Calculated properties

Formula; System; Theory; Remark; Result
anatase TiO2 (101) (bulk I41/amd, free-standing slab, 6 cation layers); 2×1 cell, bare, 2 Ga_Ti + 1 V_O per 39 Å² cell, dopants in the second cation layer; one-shot HSE06 on r²SCAN+rVV10 orbitals and geometries; "not checked against measurements; the k-mesh can miss a band edge"; "ionisation energy (face near the dopants) 8.34 eV; ionisation energy (far face) 8.42 eV"
a free-standing (101) film of 6 cation layers cut from anatase (I41/amd) TiO2; 2×1 cell, bare, doped with 2 In for Ti and 1 O vacancy per 39 Å² cell, dopants in the middle layers; one-shot HSE06 on r²SCAN+rVV10 orbitals and geometries; "not checked against measurements; the k-mesh can miss a band edge"; ionisation energy (mean of both faces) 8.41 eV
t-ZrO2 (101) slab in vacuum (P42/nmc, 6 cation layers); 1 Al replacing Zr plus 1 F replacing O per 45 Å² cell, dopants one cation layer below the surface, no adsorbates, indices w.r.t. the 3.6 × 3.6 × 5.2 Å cell; one-shot HSE06 on r²SCAN+rVV10 orbitals and geometries; "not checked against measurements; the k-mesh can miss a band edge"; "ionisation energy (face near the dopants) 7.85 eV; ionisation energy (far face) 7.89 eV; electron affinity (face near the dopants) 2.36 eV; electron affinity (far face) 2.40 eV; computed band gap (counting any surface states) 5.49 eV"
a free-standing (101) film of 6 cation layers cut from rutile (P42/mnm) GeO2; 2×1 cell, with 2 HF taken up on each face per 46 Å² cell; r²SCAN+rVV10; "the same calculation in HSE06 missed its lab check; sensitive to the arrangement of H; the k-mesh can miss a band edge"; ionisation energy (from the bulk band edge, mean of both faces) 8.14 eV
a free-standing (001) film of 6 cation layers cut from polar orthorhombic (Pca21) ZrO2; polar axis c, 1×2 cell, with 2 × (OH⁻ added on the positive face and H⁺ added on the negative face), doped with 1 Hf for Zr per 53 Å² cell, dopants in the middle layers; r²SCAN+rVV10; "not checked against measurements; sensitive to the arrangement of H; the k-mesh can miss a band edge"; "ionisation energy (polarization's positive face) 6.81 eV; ionisation energy (polarization's negative face) 5.88 eV; electron affinity (polarization's positive face) 2.66 eV; electron affinity (polarization's negative face) 1.74 eV; computed band gap (counting any surface states) 4.14 eV"
free-standing Hf0.5Zr0.5O2 slab (parent phase: polar orthorhombic Pca21, orientation: (100), cation layers: 6); polar axis c, alternating Hf and Zr cation planes, 1×2 surface supercell, unpassivated, 1 Mg_Hf + 1 V_O per 51 Å² cell, dopants in the middle layers; one-shot HSE06 on r²SCAN+rVV10 orbitals and geometries; "not checked against measurements; the doped film is only metastable; the k-mesh can miss a band edge"; "ionisation energy (face with the higher vacuum level before doping) 8.34 eV; ionisation energy (face with the lower vacuum level before doping) 8.40 eV; electron affinity (face with the higher vacuum level before doping) 2.97 eV; electron affinity (face with the lower vacuum level before doping) 3.04 eV; computed band gap (counting any surface states) 5.36 eV"
a free-standing (-111) film of 6 cation layers cut from monoclinic (P21/c) Hf0.5Zr0.5O2; Hf and Zr in alternate planes, bare, doped with 2 In for Hf and 1 O vacancy per 44 Å² cell, dopants in the middle layers; r²SCAN+rVV10; "not checked against measurements; the k-mesh can miss a band edge"; "ionisation energy (face with the higher vacuum level) 6.87 eV; ionisation energy (face with the lower vacuum level) 6.75 eV; electron affinity (face with the higher vacuum level) 3.62 eV; electron affinity (face with the lower vacuum level) 3.51 eV; computed band gap (counting any surface states) 3.25 eV"
anatase TiO2 (110) (bulk I41/amd, free-standing slab, 12 cation layers); 25 Å² surface cell, 1 HF added to each of the top and bottom faces; HSE06 on r²SCAN+rVV10 geometries; "not checked against measurements; sensitive to the arrangement of H; the k-mesh can miss a band edge"; "ionisation energy (mean of both faces) 9.95 eV; electron affinity (mean of both faces) 6.06 eV; computed band gap (counting any surface states) 3.89 eV"
a free-standing (0001) film of 6 cation layers cut from hexagonal (P-3m1) La2O3; indexed on a 3.9 × 3.9 × 6.1 Å cell, 2×2 cell, bare, doped with 1 Sc for La per 53 Å² cell, dopants in the outermost cation layer; r²SCAN+rVV10; "not checked against measurements; includes a lasting rearrangement of the host; the k-mesh can miss a band edge"; "ionisation energy (face near the dopants) 4.12 eV; ionisation energy (far face) 5.74 eV; electron affinity (face near the dopants) 1.69 eV; electron affinity (far face) 3.31 eV; computed band gap (counting any surface states) 2.43 eV"
a free-standing (101) film of 8 cation layers cut from polar orthorhombic (Pca21) HfO2; polar axis c, with 3 HCl taken up on each face per 36 Å² cell; r²SCAN+rVV10; "not checked against measurements; it may have no barrier to the lower form; sensitive to the arrangement of H; only metastable; the k-mesh can miss a band edge"; "ionisation energy (polarization's positive face) 6.89 eV; ionisation energy (polarization's negative face) 7.49 eV; electron affinity (polarization's positive face) 4.09 eV; electron affinity (polarization's negative face) 4.68 eV; computed band gap (counting any surface states) 2.81 eV"
free-standing 4-cation-layer film of hexagonal P-3m1 La2O3 with (0001) faces; Miller-indexed on a 3.9 × 3.9 × 6.1 Å cell, 2×2 surface supercell, 1 × (1 O → 2 F) on each face per 53 Å² cell; one-shot HSE06 on r²SCAN+rVV10 orbitals and geometries; "this method missed its lab check; it may have no barrier to the lower form; only metastable; the k-mesh can miss a band edge"; "ionisation energy (from the bulk band edge, face with the higher vacuum level) 6.47 eV; ionisation energy (from the bulk band edge, face with the lower vacuum level) 6.40 eV"
a free-standing (111) film of 6 cation layers cut from polar orthorhombic (Pca21) ZrO2; polar axis c, with 1 × (OH⁻ added on the positive face and H⁺ added on the negative face), doped with 1 Sr for Zr and 1 O vacancy per 46 Å² cell, dopants in the outermost cation layer at the polarization's positive face; one-shot HSE06 on r²SCAN+rVV10 orbitals and geometries; "not checked against measurements; includes a lasting rearrangement of the host; sensitive to the arrangement of H; the k-mesh can miss a band edge"; "ionisation energy (polarization's positive face) 6.66 eV; ionisation energy (polarization's negative face) 7.05 eV; electron affinity (polarization's positive face) 1.15 eV; electron affinity (polarization's negative face) 1.54 eV; computed band gap (counting any surface states) 5.51 eV"